Calculated properties

Formula & Symmetry & System & Functional & Calculated band gap [eV] \\
\hline
trigonal HgBi$_{2}$(10-10) & No. 164 & 15.6 Å film & HISS+SOC & 0.00 \\
tetragonal Li$_{2}$AgAsSe$_{4}$ & No. 121 & - & DD-RSH-CAM & 1.75 \\
cubic Sc$_{4}$Ir$_{3}$RhPt$_{4}$Zn$_{4}$ & No. 215 & - & r2SCAN meta-GGA & 0.00 \\
CdZn4Te5 & I-4 & - & DFT (PBEsol) & 1.09 \\
monoclinic SnGeHf$_{2}$Br$_{12}$ & No. 12 & - & rev-vdW-DF2 & 2.35 \\
tetragonal Al$_{2}$BP$_{2}$As(100) & No. 119 & 9.1 Å film & optB86b-vdW & 0.00 \\
triclinic CsTiSeS$_{2}$(110) & No. 2 & 13.7 Å film & DFT-LDA & 0.36 \\
orthorhombic Y$_{7}$Pd$_{2}$S$_{2}$(010) & No. 44 & 14.9 Å film & HISS & 0.00 \\